Computed values

formula & symmetry & theory & magnetic moment per atom [μ_B/atom] \\
\hline
Ba2BeNpSe5 & Cmc21 & r²SCAN+rVV10 & 0.00 \\
CrSiSe$_{3}$ & R$\bar{3}$ & r²SCAN+rVV10 & 0.00 \\
Ru$_{4}$Nb$_{3}$Ti & P4/mmm & r2SCAN & 0.00 \\
NaCeSn & P63/mmc & r2SCAN & 0.00 \\
TiFrPo$_{2}$ & C2/c & r²SCAN+rVV10 & 0.00 \\
Rh$_{2}$PdZnO$_{6}$ & Cmmm & r2SCAN & 0.17 \\
Ti$_{3}$Mn$_{5}$Ca$_{7}$SrO$_{23}$ & P1 & r²SCAN+U & 0.44 \\
Pu$_{3}$CrTl$_{2}$O$_{12}$ & C2/m & r2SCAN & 0.44 \\
MnSrSi & P4/nmm & r²SCAN+rVV10 & 0.00 \\
Np$_{3}$PaRb$_{2}$O$_{12}$ & P1 & r2SCAN & 0.11 \\
Co$_{2}$BiTlCl$_{8}$ & R$\bar{3}$ & r²SCAN+U+rVV10 & 0.00 \\
Al$_{2}$Ga$_{2}$Ce & I4/mmm & r2SCAN & 0.24 \\